{"formula": "gas-phase reaction Mo(OEt)5 → MoH(OEt)4 + MeCHO", "xc": "transition-state theory on ωB97M-V//PBE0-D3(BJ)", "remark": "not checked against measurements", "log10 k∞ (s⁻¹) at 200 °C": -5.7, "log10 k∞ (s⁻¹) at 300 °C": -2.3, "log10 k∞ (s⁻¹) at 400 °C": 0.1}
{"formula": "gas-phase reaction SiH(NMe2)3 → SiH2(NMe2)2 + MeN=CH2", "xc": "transition-state theory on ωB97M-V//PBE0-D3(BJ)", "remark": "not checked against measurements", "log10 k∞ (s⁻¹) at 200 °C": -21.8, "log10 k∞ (s⁻¹) at 300 °C": -15.7, "log10 k∞ (s⁻¹) at 400 °C": -11.4}
{"formula": "the gas-phase reaction ZnCl(NHMe) → ZnHCl + HN=CH2", "xc": "transition-state theory on CCSD(T)//PBE0-D3(BJ)", "remark": "not checked against measurements", "log10 k∞ (s⁻¹) at 200 °C": -7.5, "log10 k∞ (s⁻¹) at 300 °C": -3.9, "log10 k∞ (s⁻¹) at 400 °C": -1.4}
{"formula": "the gas-phase reaction TiCp(OMe)3 → TiCpH(OMe)2 + HCHO", "xc": "transition-state theory on ωB97M(2)//PBE0-D3(BJ)", "remark": "not checked against measurements", "log10 k∞ (s⁻¹) at 200 °C": -12.7, "log10 k∞ (s⁻¹) at 300 °C": -8.2, "log10 k∞ (s⁻¹) at 400 °C": -5.1}
{"formula": "the gas-phase reaction V(NtBu)(OiPr)3 → V(NtBu)(OH)(OiPr)2 + propene", "xc": "transition-state theory on ωB97M-V//PBE0-D3(BJ)", "remark": "not checked against measurements", "log10 k∞ (s⁻¹) at 200 °C": -14.3, "log10 k∞ (s⁻¹) at 300 °C": -9.3, "log10 k∞ (s⁻¹) at 400 °C": -5.8}
{"formula": "gas-phase reaction Nb(NtBu)(OtBu)3 → Nb(NtBu)(OH)(OtBu)2 + Me2C=CH2", "xc": "transition-state theory on PBE0-D3(BJ)", "remark": "not checked against measurements", "log10 k∞ (s⁻¹) at 200 °C": -12.4, "log10 k∞ (s⁻¹) at 300 °C": -7.7, "log10 k∞ (s⁻¹) at 400 °C": -4.4}
{"formula": "gas-phase reaction Bi(OMe)3 → BiH(OMe)2 + HCHO", "xc": "transition-state theory on CCSD(T)//PBE0-D3(BJ)", "remark": "not checked against measurements", "log10 k∞ (s⁻¹) at 200 °C": -6.1, "log10 k∞ (s⁻¹) at 300 °C": -2.7, "log10 k∞ (s⁻¹) at 400 °C": -0.3}
{"formula": "gas-phase reaction Se(NEt2)2 → SeH(NEt2) + EtN=CHMe", "xc": "transition-state theory on r2SCAN-D4//PBE0-D3(BJ)", "remark": "not checked against measurements", "log10 k∞ (s⁻¹) at 200 °C": -4.4, "log10 k∞ (s⁻¹) at 300 °C": -1.2, "log10 k∞ (s⁻¹) at 400 °C": 1.0}
{"formula": "the gas-phase reaction AsH2(OiPr) → AsH + iPrOH", "xc": "transition-state theory on ωB97M-V//PBE0-D3(BJ)", "remark": "not checked against measurements; the products need a change of spin", "log10 k∞ (s⁻¹) at 200 °C": -10.0, "log10 k∞ (s⁻¹) at 300 °C": -5.9, "log10 k∞ (s⁻¹) at 400 °C": -3.0}
{"formula": "the gas-phase reaction Cu(OtBu) → Cu(OH) + Me2C=CH2", "xc": "transition-state theory on ωB97M-V//PBE0-D3(BJ)", "remark": "not checked against measurements; the program warned about an electronic state", "log10 k∞ (s⁻¹) at 200 °C": -13.1, "log10 k∞ (s⁻¹) at 300 °C": -8.5, "log10 k∞ (s⁻¹) at 400 °C": -5.2}
{"formula": "the gas-phase reaction NbEt5 → NbHEt4 + C2H4", "xc": "transition-state theory on CCSD(T)//ωB97M-V", "remark": "not checked against measurements; the saddle lies below the separated products", "log10 k∞ (s⁻¹) at 200 °C": 1.1, "log10 k∞ (s⁻¹) at 300 °C": 3.1, "log10 k∞ (s⁻¹) at 400 °C": 4.5}
{"formula": "gas-phase reaction GeH3(NEtMe) → GeH2 + HNEtMe", "xc": "transition-state theory on CCSD(T)//PBE0-D3(BJ)", "remark": "not checked against measurements", "log10 k∞ (s⁻¹) at 200 °C": -10.6, "log10 k∞ (s⁻¹) at 300 °C": -6.4, "log10 k∞ (s⁻¹) at 400 °C": -3.4}
{"formula": "the gas-phase reaction Zr(NMe2)4 → ZrH(NMe2)3 + MeN=CH2", "xc": "transition-state theory on CCSD(T)//PBE0-D3(BJ)", "remark": "not checked against measurements; the saddle lies below the separated products", "log10 k∞ (s⁻¹) at 200 °C": -5.7, "log10 k∞ (s⁻¹) at 300 °C": -2.4, "log10 k∞ (s⁻¹) at 400 °C": -0.1}
{"formula": "gas-phase reaction Bi(iPr)3 → BiH(iPr)2 + propene", "xc": "transition-state theory on PBE0-D3(BJ)//ωB97M-V", "remark": "not checked against measurements", "log10 k∞ (s⁻¹) at 200 °C": -9.9, "log10 k∞ (s⁻¹) at 300 °C": -5.8, "log10 k∞ (s⁻¹) at 400 °C": -2.9}
{"formula": "gas-phase reaction GaMe2(NEt2) → GaHMe2 + EtN=CHMe", "xc": "transition-state theory on CCSD(T)//PBE0-D3(BJ)", "remark": "not checked against measurements", "log10 k∞ (s⁻¹) at 200 °C": -3.9, "log10 k∞ (s⁻¹) at 300 °C": -0.9, "log10 k∞ (s⁻¹) at 400 °C": 1.3}
{"formula": "gas-phase reaction Hf(tBu)(OMe)3 → HfH(OMe)3 + Me2C=CH2", "xc": "transition-state theory on ωB97M(2)//PBE0-D3(BJ)", "remark": "not checked against measurements", "log10 k∞ (s⁻¹) at 200 °C": -4.0, "log10 k∞ (s⁻¹) at 300 °C": -0.9, "log10 k∞ (s⁻¹) at 400 °C": 1.2}
{"formula": "the gas-phase reaction ZnH(NiPr2) → ZnH(NHiPr) + propene", "xc": "transition-state theory on ωB97M(2)//PBE0-D3(BJ)", "remark": "not checked against measurements", "log10 k∞ (s⁻¹) at 200 °C": -16.3, "log10 k∞ (s⁻¹) at 300 °C": -11.1, "log10 k∞ (s⁻¹) at 400 °C": -7.4}
{"formula": "gas-phase reaction La(NEt2)3 → LaH(NEt2)2 + EtN=CHMe", "xc": "transition-state theory on PBE0-D3(BJ)", "remark": "not checked against measurements; the saddle lies below the separated products", "log10 k∞ (s⁻¹) at 200 °C": 0.4, "log10 k∞ (s⁻¹) at 300 °C": 4.0, "log10 k∞ (s⁻¹) at 400 °C": 5.6}
{"formula": "the gas-phase reaction TiH(OEt)3 → Ti(OEt)2 + EtOH", "xc": "transition-state theory on PBE0-D3(BJ)", "remark": "not checked against measurements; the saddle lies below the separated products; the products need a change of spin", "log10 k∞ (s⁻¹) at 200 °C": -12.5, "log10 k∞ (s⁻¹) at 300 °C": -7.9, "log10 k∞ (s⁻¹) at 400 °C": -4.7}
{"formula": "the gas-phase reaction Ag(NEtMe) → AgH + MeN=CHMe", "xc": "transition-state theory on r2SCAN-D4//PBE0-D3(BJ)", "remark": "not checked against measurements", "log10 k∞ (s⁻¹) at 200 °C": -2.9, "log10 k∞ (s⁻¹) at 300 °C": -0.1, "log10 k∞ (s⁻¹) at 400 °C": 2.0}
{"formula": "gas-phase reaction Si(OMe)3(OEt) → Si(OH)(OMe)3 + C2H4", "xc": "transition-state theory on CCSD(T)//PBE0-D3(BJ)", "remark": "not checked against measurements", "log10 k∞ (s⁻¹) at 200 °C": -16.2, "log10 k∞ (s⁻¹) at 300 °C": -11.0, "log10 k∞ (s⁻¹) at 400 °C": -7.3}
{"formula": "gas-phase reaction Ga(OiPr) → Ga(OH) + propene", "xc": "transition-state theory on r2SCAN-D4//PBE0-D3(BJ)", "remark": "not checked against measurements", "log10 k∞ (s⁻¹) at 200 °C": -13.4, "log10 k∞ (s⁻¹) at 300 °C": -8.6, "log10 k∞ (s⁻¹) at 400 °C": -5.2}
{"formula": "the gas-phase reaction BH2(NHMe) → BH + MeNH2", "xc": "transition-state theory on PBE0-D3(BJ)", "remark": "not checked against measurements; the saddle lies below the separated products", "log10 k∞ (s⁻¹) at 200 °C": -40.5, "log10 k∞ (s⁻¹) at 300 °C": -30.4, "log10 k∞ (s⁻¹) at 400 °C": -23.2}
{"formula": "gas-phase reaction Ge(NMe2)4 → GeH(NMe2)3 + MeN=CH2", "xc": "transition-state theory on PBE0-D3(BJ)", "remark": "not checked against measurements", "log10 k∞ (s⁻¹) at 200 °C": -19.4, "log10 k∞ (s⁻¹) at 300 °C": -13.5, "log10 k∞ (s⁻¹) at 400 °C": -9.4}